Computed values

Formula & Space group & System & Method & Remark & Isotropic ⁵⁵Mn HFC a$_{iso}$ [MHz] & ⁵⁵Mn dipolar HFC constant (A∥ − A$_{iso}$)/2 [MHz] \\
\hline
wurtzite GaN & P63mc & Mn on Ga's site next to a vacancy of N, charge +3, spin 2, about Cs symmetry, nucleus: Mn with 3 N at 1.88 to 1.91 Å, part of the defect and with the most spin & PBEsol on HSE06 geometries & transition-metal guests' couplings missed their lab check; the orbital term is left out, and may be large & 91.9 & 18.5 \\
rutile SnO$_{2}$ & No. 136 & substitutional manganese impurity at the tin site (MnSn), charge -1, spin 2, about C2h symmetry, nucleus: Mn with 6 O at 1.95 to 2.12 Å, part of the defect and with the most spin & HSE & transition-metal guests' couplings missed their lab check; the orbital term is left out, and may be large & -148 & -31.3 \\
HfSiO4 & I41/amd & Mn on Hf's site, charge -2, spin 5/2, about D2d symmetry, nucleus: Mn with 8 O at 2.17 to 2.42 Å, part of the defect and with the most spin & HSE & transition-metal guests' couplings missed their lab check; the orbital term is left out, and may be large & -175 & -1.37 \\
sinoite (Si$_{2}$N$_{2}$O) & - & substitutional manganese impurity at the silicon site (MnSi), charge +1, spin 1, about C1 symmetry, nucleus: Mn with 1 O at 1.68 Å and 3 N at 1.75 to 1.76 Å, part of the defect and with the most spin & PBEsol on HSE06 geometries & transition-metal guests' couplings missed their lab check; the orbital term is left out, and may be large & -87.4 & -29.6 \\
InGaZnO4 & P2/m & Mn on Ga's site, Ga and Zn ordered in rows, charge -1, spin 5/2, about Cs symmetry, nucleus: Mn with 5 O at 2.06 to 2.27 Å, part of the defect and with the most spin & r²SCAN on HSE06 geometries & transition-metal guests' couplings missed their lab check; the orbital term is left out, and may be large & -119 & 0.83 \\